Computed values

Q: What does r²SCAN give for BaPd5Si2 in Immm?
A: The hyperbolic bandwidth is 0.00 eV and the avg. Im ε_inter for λ from 800 to 2500 nm is 29.

Q: What does r²SCAN+rVV10 give for Ir(SH)S in P2_1/m, monoclinic?
A: The DOS effective mass m*_DOS (holes) is 3.6 m_e, the effective density of states at the valence band edge at 300 K is 1.7e+20 cm⁻³ and the energy separation between the two highest valence bands is 0.35 eV.

Task: estimate the r²SCAN result for Mg2Pd3In5 in Cmc2_1, orthorhombic.
Answer: shortest Pd–In bond length 2.65 Å and shortest Mg–Pd bond length 2.72 Å

Q: What does r²SCAN give for Ag3Zn in P6_3/mmc, hexagonal?
A: The avg. Im ε_inter for λ from 800 to 2500 nm is 24.